With DFT (PBEsol), we obtain for Sr2RuSnO6 (space group P4/mmm) (remark: doubtful: it includes the strain energy of another functional's geometry) an E_form of -2.0 eV atom⁻¹.
With DFT (PBE), we obtain for TaNbC2 (space group P3m1) an E_form of -0.5 eV atom⁻¹.
Calculations on TaTi₃Si₂Ge₂ (space group #47) with PET-OMat-S (machine-learned potential) yield an E_form of -0.4 eV atom⁻¹.
With DFT (PBE), we obtain for Zn₂SeTe (space group #156) (remark: doubtful: it includes the strain energy of another functional's geometry) an E_form of -0.5 eV atom⁻¹.
Calculations on Cd₄SSe₂Te (space group #156) with AM05 (remark: doubtful: it includes the strain energy of another functional's geometry) yield an E_form of -0.5 eV atom⁻¹.
Calculations on K2ClBr (space group R-3m) with DFT (PBE) yield an E_form of -2.0 eV atom⁻¹.
With r2SCAN meta-GGA, we obtain for Mn₃Ge (space group #221) (remark: doubtful: it includes the strain energy of another functional's geometry) an E_form of 0.0 eV atom⁻¹.
With rev-vdW-DF2, we obtain for Ge₂Ga₂Se₅ (space group #164) an E_form of -0.3 eV atom⁻¹.
With BLYP, we obtain for KLaNb₂Se₆ (space group #123) (remark: doubtful: it includes the strain energy of another functional's geometry) an E_form of -1.1 eV atom⁻¹.
With DFT (PBE), we obtain for CuZr (space group Pm-3m) an E_form of -0.1 eV atom⁻¹.
Calculations on Zn₃S₂Se (space group #119) with DFT (PBEsol) yield an E_form of -0.8 eV atom⁻¹.
Calculations on NaLaTi₂Se₆ (space group #38) with rSCAN yield an E_form of -1.4 eV atom⁻¹.
Calculations on Li7Co3Mn2O12 (space group C2/m) with PBE+U yield an E_form of -2.0 eV atom⁻¹.
With DFT (PBEsol), we obtain for SnPb₃C₂Ge₂ (space group #25) an E_form of 0.9 eV atom⁻¹.
Calculations on CoNiAl₂ (space group #31) with MACE-MPA-0 (machine-learned potential) yield an E_form of -0.5 eV atom⁻¹.
With DFT-LDA, we obtain for MgZnO₂ (space group #160) an E_form of -2.3 eV atom⁻¹.